Calculated properties

Task: estimate the r²SCAN+rVV10 result for the neutral O self-interstitial in PbTi2Ba3O9 [Amm2] (30-atom cell, from the pure elements).
Answer: formation energy 2.9 eV

Task: estimate the r²SCAN+D3(BJ) result for the neutral Zn vacancy (site 2 of 2) in Zn2SnMgO4 [Cm] (32-atom cell, from the pure elements).
Answer: formation energy 0.8 eV

Task: estimate the DFT-PBEsol result for the neutral La vacancy in Ir4NbLa2Ge3 [P-4m2] (30-atom cell, from the pure elements).
Answer: formation energy 4.5 eV

Q: What does DFT-r2SCAN give for the neutral N vacancy (next to 2 Ti and 4 Zr) in Ti2ZrN3 [I4/mmm] (30-atom cell, from the pure elements)?
A: The formation energy is 3.4 eV.

Task: estimate the SCAN+rVV10 result for a neutral Mo antisite on the Ta site in Mo5WTa [I4mm] (35-atom cell, from the pure elements) (remark: doubtful: it includes the strain energy of another functional's geometry).
Answer: formation energy 0.6 eV

Task: estimate the DFT-r2SCAN result for the neutral La vacancy in Al5RhLa [P4/mmm] (28-atom cell, from the pure elements) (remark: doubtful).
Answer: formation energy 3.3 eV

Task: estimate the PET-MAD-S 1.6 (machine-learned potential) result for a neutral Ta antisite on the Cu site in Cu2TaTiGe4 [P4mm] (32-atom cell, from the pure elements).
Answer: formation energy 0.9 eV

Task: estimate the PET-OMAD-S (machine-learned potential) result for the neutral C vacancy (site 5 of 7) in TiNb3Hf3C7 [Cm] (42-atom cell, from the pure elements).
Answer: formation energy 0.5 eV

Task: estimate the MACE-MPA-0 (machine-learned potential) result for the neutral Cu vacancy in CuAuCs4As2 [C2/m] (32-atom cell, from the pure elements).
Answer: formation energy 0.7 eV

Q: What does DFT-HSE06 give for the neutral Ca vacancy in AlPt3Ca2Ge4 [P-4m2] (30-atom cell, from the pure elements) (remark: doubtful: it includes the strain energy of another functional's geometry)?
A: The formation energy is 3.7 eV.

Task: estimate the r²SCAN+D3(BJ) result for neutral interstitial He in PtCs2P2 [Cmcm] (30-atom cell, from the pure elements) (remark: doubtful: it includes the strain energy of another functional's geometry).
Answer: formation energy 0.3 eV

Q: What does DFT-HSE06 give for a neutral C vacancy (site 1 of 2) in W4Mo2C3 [Cm] (27-atom cell, from the pure elements) (remark: doubtful: it includes the strain energy of another functional's geometry)?
A: The formation energy is 0.8 eV.

Q: What does DFT-HSE06 give for the neutral Mn vacancy in MnRb3H5 [I4/mcm] (36-atom cell, from the pure elements) (remark: not the ground state; doubtful: the cell, or its vacuum, may be too small for this result)?
A: The formation energy is 1.9 eV.

Q: What does DFT-r2SCAN give for the neutral S vacancy (site 1 of 3) in Zn6S3SeTe2 [Cm] (24-atom cell, from the pure elements)?
A: The formation energy is 3.9 eV.

Q: What does SevenNet-0 (machine-learned potential) give for the neutral Mg vacancy in Zn2MgO3 [P-3m1] (48-atom cell, from the pure elements)?
A: The formation energy is 6.5 eV.

Task: estimate the DFT-PBEsol result for a neutral Al antisite on the Ga site (site 5 of 5) in AlGa7N6P2 [Pm] (32-atom cell, from the pure elements).
Answer: formation energy -1.3 eV

Q: What does PET-OMat-S (machine-learned potential) give for a neutral Al-on-P antisite (next to 1 Al and 3 In) in In2Al5P3Sb4 [Cm] (42-atom cell, from the pure elements)?
A: The formation energy is 2.4 eV.

Task: estimate the DFT (LDA) result for the neutral Se vacancy (next to 1 Cd and 3 Mg) in Cd2Mg2Se3Te [Cm] (32-atom cell, from the pure elements) (remark: doubtful: it includes the strain energy of another functional's geometry).
Answer: formation energy 3.9 eV

Q: What does DFT-r2SCAN give for the neutral Nb vacancy (14-fold site) in Nb5B2As [Fmmm] (32-atom cell, from the pure elements)?
A: The formation energy is 3.1 eV.

Q: What does mBEEF give for the neutral In vacancy (site 2 of 3) in GaIn3ScN5 [R3m] (30-atom cell, from the pure elements) (remark: doubtful: it includes the strain energy of another functional's geometry)?
A: The formation energy is 5.7 eV.

Q: What does r²SCAN+rVV10 give for a neutral H interstitial in MnCr2GeS6 [R3] (30-atom cell, from the pure elements)?
A: The formation energy is 0.4 eV.

Q: What does DFT-r2SCAN give for the neutral Ga vacancy (site 3 of 4) in Al4Ga4P7As [R3m] (48-atom cell, from the pure elements)?
A: The formation energy is 4.9 eV.

Task: estimate the OFR2 result for a neutral Pd vacancy (site 1 of 5) in MgMnPd14 [P4/mmm] (32-atom cell, from the pure elements) (remark: doubtful: it includes the strain energy of another functional's geometry).
Answer: formation energy 1.5 eV

Q: What does DFT-r2SCAN give for a neutral Si antisite on the Ge site (site 1 of 2) in Co7PdSi2Ge2 [Pm] (24-atom cell, from the pure elements)?
A: The formation energy is -0.9 eV.